With r²SCAN, we obtain for In substituting for Zn in Mn3Pd4Zn [I4/mmm] (1 in 4) a lattice constant a of 4.100 Å, a lattice constant c of 14.14 Å, a mean distance from the doped site to its 12 nearest neighbours of 2.804 Å and a change in volume per atom of 1.517 %. Calculations on substitutional Mg on the Ca site (Mg(Ca)) (17-fold site) in CaSi3 [I4/mmm] (1 of 16 replaced) with r²SCAN yield a lattice constant a of 7.206 Å, a lattice constant c of 11.35 Å, a mean distance from the doped site to its 17 nearest neighbours of 3.327 Å and a change in volume per atom of -0.577 %.